crystal  case  functional  remark  result
Pt_Pd in a-Pd80Si20  unweighted average over sites  PBEsol on r²SCAN geometries  not checked against measurements; a learned potential made the glass  substitution energy relative to bulk Pt and bulk Pd 0.06 eV
In on Ta's site in amorphous Ru37Ta37N26  mean over sites  r2SCAN meta-GGA  not checked against measurements; a learned potential made the glass; only 2 sites gave a value  substitution energy relative to bulk In and bulk Ta 2.64 eV
substitutional Sc at a site 4.6 Å below the Nb(110) surface  -  RPBE on rescaled rev-vdW-DF2 geometries  the same calculation in rev-vdW-DF2 missed its lab check on pure metals  substitution energy E_sub (Sc on the Nb site, elemental solid reference states) 0.66 eV
substitutional Sc at a site 4.0 Å below the Rh(110) surface  -  r²SCAN+rVV10 on rescaled rev-vdW-DF2 geometries  the same calculation in rev-vdW-DF2 missed its lab check on pure metals  substitution energy E_sub (Sc on the Rh site, elemental solid reference states) -2.37 eV
Si/Ti-terminated Ti5Si3(0001) with one Si atom 2.6 Å below the surface replaced by I  -  r²SCAN+rVV10 on rescaled rev-vdW-DF2 geometries  the same calculation in rev-vdW-DF2 missed its lab check on pure metals; the slab may have a lower magnetic state  substitution energy of I for Si (I referenced to gas-phase HI minus ½ H2, Si to solid Si) 2.48 eV
(10-11) face of ruthenium with one platinum atom incorporated substitutionally in its first atomic layer  -  BEEF-vdW on rescaled rev-vdW-DF2 geometries  the same calculation in rev-vdW-DF2 missed its lab check on pure metals  substitution energy E_sub (Pt on the Ru site, elemental solid reference states) -0.80 eV; solute segregation energy (zero at the corresponding site 4.4 Å deep, negative where this site is more stable) -0.83 eV
one zinc atom incorporated on the titanium sublattice of TiSi at 0.8 Å below the Si/Ti-terminated (210) face  axis convention b < c < a  BEEF-vdW on rescaled rev-vdW-DF2 geometries  the same calculation in rev-vdW-DF2 missed its lab check on pure metals  substitution energy E_sub (Zn on the Ti site, elemental solid reference states) 2.01 eV; solute segregation energy (zero at the corresponding site 5.1 Å deep, negative where this site is more stable) -1.14 eV
Na_Ta in a-Ni50Ta50  unweighted average over sites  PBEsol on r²SCAN geometries  not checked against measurements; a learned potential made the glass; only 2 sites gave a value  substitution energy relative to bulk Na and bulk Ta 2.69 eV
substitutional Rh at a site 1.8 Å below the Cu(100) surface  -  r²SCAN+rVV10 on rescaled rev-vdW-DF2 geometries  the same calculation in rev-vdW-DF2 missed its lab check on pure metals  substitution energy E_sub (Rh on the Cu site, elemental solid reference states) 0.04 eV; solute segregation energy (zero at the corresponding site 5.4 Å deep, negative where this site is more stable) 0.06 eV
Si_Cu in a-Cu50Zr50  unweighted average over sites  RPBE on r²SCAN geometries  not checked against measurements; a learned potential made the glass  substitution energy relative to bulk Si and bulk Cu -1.32 eV
H substituting for one W atom at a depth of 5.1 Å in Si-terminated tetragonal WSi2(112)  including vacancy formation, with H sitting at the side of the vacancy  BEEF-vdW on rescaled rev-vdW-DF2 geometries  the same calculation in rev-vdW-DF2 missed its lab check on pure metals  substitution energy of H for W, H from gaseous ½ H2, W returned to solid W 3.63 eV
Li_W in a-W4N  unweighted average over sites  PBEsol on r²SCAN geometries  not checked against measurements; a learned potential made the glass  substitution energy relative to bulk Li and bulk W 0.73 eV
Bi on Ni's site in amorphous Ni55W45  mean over sites  PBEsol on r²SCAN geometries  not checked against measurements; a learned potential made the glass  substitution energy relative to bulk Bi and bulk Ni 2.52 eV
one niobium atom incorporated on the rhodium sublattice of RhAl at 0.2 Å below the Al/Rh-terminated (110) face  -  RPBE on rescaled rev-vdW-DF2 geometries  the same calculation in rev-vdW-DF2 missed its lab check on pure metals  substitution energy E_sub (Nb on the Rh site, elemental solid reference states) 2.44 eV; solute segregation energy (zero at the corresponding site 4.3 Å deep, negative where this site is more stable) -0.65 eV
substitutional Mg on the Si site 0.5 Å below the Si/Ti-terminated C54-TiSi2(131) surface  lattice parameters a < b < c  RPBE on rescaled rev-vdW-DF2 geometries  the same calculation in rev-vdW-DF2 missed its lab check on pure metals  substitution energy E_sub (Mg on the Si site, elemental solid reference states) 0.47 eV; solute segregation energy (zero at the corresponding site 4.6 Å deep, negative where this site is more stable) -1.07 eV
substitutional Rh at a top-layer Co site of the Co/Si-terminated CoSi2(110) surface  -  r²SCAN+rVV10 on rescaled rev-vdW-DF2 geometries  the same calculation in rev-vdW-DF2 missed its lab check on pure metals  formation energy of substitutional Rh on the Co site, referenced to solid Rh and ferromagnetic solid Co -1.04 eV; solute segregation energy (zero at the corresponding site 3.8 Å deep, negative where this site is more stable) -0.88 eV
Mo in place of one Si atom 2.3 Å below the Mo/Si-terminated tetragonal MoSi2(110) surface  -  RPBE on rescaled rev-vdW-DF2 geometries  the same calculation in rev-vdW-DF2 missed its lab check on pure metals  substitution energy E_sub (Mo on the Si site, elemental solid reference states) 2.18 eV; solute segregation energy (zero at the corresponding site 4.5 Å deep, negative where this site is more stable) -0.82 eV
Ir in place of one Ta atom 4.2 Å below the Si-terminated TaSi2(10-12) surface  -  BEEF-vdW on rescaled rev-vdW-DF2 geometries  the same calculation in rev-vdW-DF2 missed its lab check on pure metals  substitution energy E_sub (Ir on the Ta site, elemental solid reference states) 1.09 eV
substitutional Sb at a site 4.6 Å below the Mo(100) surface  -  rev-vdW-DF2  this method missed its lab check on pure metals  ΔE for host + SbH3(g) → host with Sb in place of one Mo + 3/2 H2(g) + Mo(s) -0.28 eV
Y_Ni in a-Ni50Ta50  unweighted average over sites  r2SCAN meta-GGA  not checked against measurements; a learned potential made the glass; only 2 sites gave a value  substitution energy relative to bulk Y and bulk Ni 2.60 eV
Pt_Ni in a-Ni50Zr50  unweighted average over sites  r2SCAN meta-GGA  not checked against measurements; a learned potential made the glass; only 2 sites gave a value  substitution energy relative to bulk Pt and bulk Ni -1.41 eV
Ge_Ta in a-Ta50Si20N30  unweighted average over sites  PBEsol on r²SCAN geometries  not checked against measurements; a learned potential made the glass  substitution energy relative to bulk Ge and bulk Ta 2.01 eV
Al/Ir-terminated IrAl(110) with one Al atom 4.4 Å below the surface replaced by Sc  -  rev-vdW-DF2  this method missed its lab check on pure metals  substitution energy E_sub (Sc on the Al site, elemental solid reference states) -0.12 eV
one Zn_N substitutional defect in the outermost atomic plane of the ε-TaN(10-11) surface with N termination  Zn shifts off the site during geometry optimization  RPBE on rescaled rev-vdW-DF2 geometries  the same calculation in rev-vdW-DF2 missed its lab check on pure metals; metastable, as the impurity lies lower away from the site  substitutional energy of Zn in place of N (Zn from bulk Zn, N to NH3 gas − 3/2 H2) 1.63 eV; solute segregation energy (zero at the corresponding site 4.8 Å deep, negative where this site is more stable) -5.19 eV
(100) face of tungsten with one hydrogen atom incorporated substitutionally in its first atomic layer  including vacancy formation, with H sitting at the side of the vacancy  BEEF-vdW on rescaled rev-vdW-DF2 geometries  the same calculation in rev-vdW-DF2 missed its lab check on pure metals; metastable, as the impurity lies lower away from the site  substitution energy of H for W, H from gaseous ½ H2, W returned to solid W 0.03 eV; solute segregation energy (zero at the corresponding site 4.6 Å deep, negative where this site is more stable) -3.62 eV
substitutional Pd atom in the topmost atomic layer of the stepped Ir(211) surface  -  RPBE on rescaled rev-vdW-DF2 geometries  the same calculation in rev-vdW-DF2 missed its lab check on pure metals  substitution energy E_sub (Pd on the Ir site, elemental solid reference states) -0.61 eV; solute segregation energy (zero at the corresponding site 4.6 Å deep, negative where this site is more stable) -1.09 eV
Na on Ru's site in amorphous Ru46W28N26  mean over sites  r2SCAN meta-GGA  not checked against measurements; a learned potential made the glass; the glass settled further at some sites; only 2 sites gave a value  substitution energy relative to bulk Na and bulk Ru 1.35 eV
H-substituted ScSi(010) (Sc-terminated, one Sc → H, site depth 2.6 Å)  axes c < a < b, H sits at the side of the vacancy, whose formation is included  rev-vdW-DF2  this method missed its lab check on pure metals; run without spin, though it may be magnetic  substitution energy of H for Sc, H from gaseous ½ H2, Sc returned to solid Sc 2.98 eV; solute segregation energy (zero at the corresponding site 4.8 Å deep, negative where this site is more stable) -0.11 eV
Rh in place of one Pd atom in the top plane of the Pd(111) surface  -  RPBE on rescaled rev-vdW-DF2 geometries  the same calculation in rev-vdW-DF2 missed its lab check on pure metals  substitution energy E_sub (Rh on the Pd site, elemental solid reference states) 0.59 eV; solute segregation energy (zero at the corresponding site 4.5 Å deep, negative where this site is more stable) 0.31 eV
Ni/Si-terminated NiSi(010) with one Ni atom 5.0 Å below the surface replaced by Mg  lattice parameters b < a < c  BEEF-vdW on rescaled rev-vdW-DF2 geometries  the same calculation in rev-vdW-DF2 missed its lab check on pure metals  formation energy of substitutional Mg on the Ni site, referenced to solid Mg and ferromagnetic solid Ni 2.45 eV
Pd in place of one Si atom 1.9 Å below the Si-terminated NbSi2(10-12) surface  -  rev-vdW-DF2  this method missed its lab check on pure metals  substitution energy E_sub (Pd on the Si site, elemental solid reference states) 1.13 eV; solute segregation energy (zero at the corresponding site 4.1 Å deep, negative where this site is more stable) -0.26 eV
V substituting for Ni in amorphous Ni55W45  unweighted average over sites  RPBE on r²SCAN geometries  not checked against measurements; a learned potential made the glass  substitution energy relative to bulk V and bulk Ni -0.01 eV